First-principles data

Zr3TaPt4Pd8 (space group I4/mmm) by PBEsol -> density of states within about 0.4 eV of the Fermi level 0.781 states/eV per atom
ordered PtGe$_{1.5}$Si$_{0.5}$ (space group No. 39) by r2SCAN -> density of states within about 0.4 eV of the Fermi level 0.277 states/eV per atom
Sc4InB2N7 (space group R-3m), at 4.5 GPa by PBEsol -> density of states within about 0.4 eV of the Fermi level 0.102 states/eV per atom
FePt$_{2}$Zn (space group No. 47), up-up-down magnetic order by PBEsol -> density of states within about 0.4 eV of the Fermi level 0.809 states/eV per atom, spin polarisation near the Fermi level -7.56 %, largest spin moment on one atom 3.032 μB, energy relative to the parallel start 98.28 meV per Fe atom